Calculated properties

Q: What does r2SCAN give for Y4ScSi3 (space group I4/mcm)?
A: The crystallographic density Dx is 4.28 g/cm3, the formation energy ΔEcp relative to the most competing phases is 38 meV per atom, the atomisation energy per atom is 5.07 eV/atom and the DOS at the Fermi level is 0.87 per eV per atom.

Task: estimate the r²SCAN+U result for Li₂MoO₄ (dilithium molybdate) (space group No. 148).
Answer: crystallographic density Dx 3.07 g/cm3 and formation energy ΔEcp relative to the most competing phases -58 meV per atom
When it is measured, the density is 3.03 g/cm³ (single crystal).

Q: What does r²SCAN+U+rVV10 give for Cu4URuV6O24 (space group P21/c)?
A: The crystallographic density Dx is 5.52 g/cm3 and the formation energy ΔEcp relative to the most competing phases is 59 meV per atom.

Q: What does r2SCAN give for Li₅CoN₃ (space group No. 44)?
A: The crystallographic density Dx is 2.81 g/cm3, the formation energy ΔEcp relative to the most competing phases is 5 meV per atom and the atomisation energy per atom is 3.40 eV/atom.

Task: estimate the r2SCAN result for Sr₂Mn₂O₅ (space group No. 55).
Answer: crystallographic density Dx 5.41 g/cm3, formation energy ΔEcp relative to the most competing phases -27 meV per atom and atomisation energy per atom 5.33 eV/atom

Q: What does r²SCANh give for PbLu₁₅W₇TcO₄₈ (space group No. 1)?
A: The crystallographic density Dx is 9.56 g/cm3.

Task: estimate the r2SCAN result for CuTi3N2 (space group P63/mmc).
Answer: crystallographic density Dx 5.69 g/cm3, formation energy ΔEcp relative to the most competing phases 100 meV per atom, atomisation energy per atom 5.88 eV/atom and DOS at the Fermi level 0.68 per eV per atom

Q: What does r2SCAN give for InPO₄ (indium(III) phosphate) (space group No. 31)?
A: The crystallographic density Dx is 4.75 g/cm3, the formation energy ΔEcp relative to the most competing phases is 22 meV per atom and the atomisation energy per atom is 5.09 eV/atom.
Experimentally, InPO4 (orthorhombic, Cmcm) has a density of 4.9 g/cm³ (298 K).

Task: estimate the r2SCAN result for Ca₃PoO₆ (space group No. 148).
Answer: crystallographic density Dx 4.74 g/cm3, formation energy ΔEcp relative to the most competing phases -76 meV per atom and atomisation energy per atom 4.93 eV/atom

Q: What does r²SCAN+rVV10 give for YAlI6 (space group Fdd2)?
A: The crystallographic density Dx is 4.66 g/cm3, the formation energy ΔEcp relative to the most competing phases is 39 meV per atom and the atomisation energy per atom is 3.24 eV/atom.

Q: What does r2SCAN give for Ca₃Hf₇C₇O₃ (space group No. 123)?
A: The crystallographic density Dx is 9.70 g/cm3, the formation energy ΔEcp relative to the most competing phases is 57 meV per atom, the atomisation energy per atom is 7.30 eV/atom and the DOS at the Fermi level is 0.09 per eV per atom.

Task: estimate the r2SCAN result for GeIr₄Te₇ (space group No. 146).
Answer: crystallographic density Dx 10.87 g/cm3, formation energy ΔEcp relative to the most competing phases 66 meV per atom, atomisation energy per atom 4.33 eV/atom and DOS at the Fermi level 0.56 per eV per atom